PBEsol ΔSCF on r²SCAN+rVV10 geometries predicts that a C atom (bonded to 3 H and Al; one of 2 alike) of intact adsorbed AlMe2Cl on α-cristobalite SiO2(101) with 2.4 OSiMe3 and 2.4 OH per nm² (coverage 0.61 per nm²) (remark: not checked against measurements; one of several forms of this termination) has a C 1s CLS (reference: C bonded to 3 H and Al in AlMe2Cl gas) of -1.90 eV.
r²SCAN+rVV10 gives a single Mo adatom on Nb(110) (remark: this method missed its lab check on barriers) a surface migration energy by the hopping mechanism, easiest direction of 0.430 eV.